β-Si3N4 in P63/m, vanadium (V, which isn't a vacancy) on Si's site, charge +1, atom: N with 2 Si at 1.77 Å and 1 V at 1.80 Å, 1.8 Å from the defect; r2SCAN; ground-state q_Bader(N): -1.87 e; change in N Bader charge relative to the perfect crystal: 0.44 e
wurtzite GaN in P63mc, No. 186, Mg_Ga–v_N pair, charge 0, atom: N with 3 Ga at 1.91 to 1.93 Å and 1 Mg at 2.00 Å, 2.0 Å from the defect; r2SCAN (remark: the vacancy's electrons may be shared out unevenly); ground-state q_Bader(N): -1.74 e; change in N Bader charge relative to the perfect crystal: -0.13 e
SiO2(101) (α-cristobalite, single SiOH: 4.9 nm⁻²), N atom (in C2H7NSi; bonded to 2 C and Si; accepting an H bond from O) of the adsorbed product of the step O-SiH(NMe2)2* + H → O-SiH(NMe2)* + HNMe2 (earlier: SiH(NMe2)3 binds at O-H and loses NMe2 as HNMe2), adsorbate coverage of 0.61 per nm²; r2SCAN on r2SCAN+rVV10 geometries (remark: the product may have lower forms); ground-state partial charge on N from Bader analysis: -1.53 e; q_Bader(N) with the core hole (hole charge included): -1.33 e; screening electrons gained by the adsorbate with the core hole (Bader count, which overstates charge transfer): 0.15
AlN(0001) with 0.75 ML NH2 and 0.25 ML NH3 together capping every top Al atom, surface N atom (bonded to 2 H and Al, and to B of the adsorbate; donating 3 H bonds to N; 0.2 Å above the adsorbate-free surface's top heavy atom) beside intact adsorbed BCl3, adsorbate coverage of 1.00 per nm²; r2SCAN on r2SCAN+rVV10 geometries (remark: the slab has an unscreened polarization field); ground-state partial charge on N from Bader analysis: -1.75 e; q_Bader(N) with the core hole (hole charge included): -1.50 e
Si2N2O in Cmc21, No. 36, Al_Si–v_N pair, net charge 0 e; r2SCAN; mean Bader charge on 2 N atoms at 3.7 Å from the defect centre: -2.29 e
clean (0001) surface of ruthenium, N atom (in C6H18N3Ti; bonded to 2 C and Ti) of the adsorbed product of the step Ti(NMe2)4 → Ti(NMe2)3* + NMe2*, adsorbate coverage of 0.99 per nm²; r2SCAN on r2SCAN+rVV10 geometries (remark: the product may have lower forms; the hole is probably overscreened in this small cell); q_Bader(N) with the core hole (hole charge included): -1.19 e; screening electrons gained by the adsorbate with the core hole (Bader count, which overstates charge transfer): 0.75
amorphous InGaZnO4 with 6.9 OH groups/nm², N atom (bonded to 2 C and Si; accepting an H bond from O) of intact adsorbed SiH(NMe2)3, adsorbate coverage of 0.86 per nm²; r2SCAN on r2SCAN+rVV10 geometries (remark: one small patch, and a learned potential made the glass; the surface is metastable, as it has a lower form; at best metastable, as a reacted form is lower); ground-state partial charge on N from Bader analysis: -1.50 e; q_Bader(N) with the core hole (hole charge included): -1.32 e; screening electrons gained by the adsorbate with the core hole (Bader count, which overstates charge transfer): 0.14
hydroxylated monoclinic HfO2(-111), with 2.3 terminal OH and 2.3 bridging OH per nm², N atom (in C9H17HfN2O3; bonded to 2 C and Hf, and to Hf of the surface; one of 2 alike) of the adsorbed product of the step O-Hf(C5H5)(NMe2)2* + O3 → O-Hf(C5H5)(NMe2)(NMeCH2-OOOH)* (earlier: HfCp(NMe2)3 binds at O-H and loses NMe2 as HNMe2), coverage 0.76 per nm²; r2SCAN on r2SCAN+rVV10 geometries (remark: the product may have lower forms); ground-state partial charge on N from Bader analysis: -1.30 e; q_Bader(N) with the core hole (hole charge included): -1.20 e; screening electrons gained by the adsorbate with the core hole (Bader count, which overstates charge transfer): 0.22; difference between the highest and lowest initial-state N 1s shifts of like atoms: 0.18 eV
Mo(110) slab with a p(2×1) array of O adatoms in threefold-coordinated hollows (½ monolayer), N atom (bonded to N and C, and to 2 Mo of the surface) of intact adsorbed benzotriazole, adsorbate coverage of 0.89 per nm²; r2SCAN on r2SCAN+rVV10 geometries; ground-state partial charge on N from Bader analysis: -0.80 e; q_Bader(N) with the core hole (hole charge included): -0.89 e; screening electrons gained by the adsorbate with the core hole (Bader count, which overstates charge transfer): 0.93